| Crystal | Theory | Remark | Hole barrier height Φh from CdTe (HSE06, most stable facet) [eV] |
|---|---|---|---|
| wurtzite MnSe(10-10) | band alignment (HSE06, as a correction to r2SCAN+rVV10) | about 0.3 eV less on a face of like energy | 1.21 |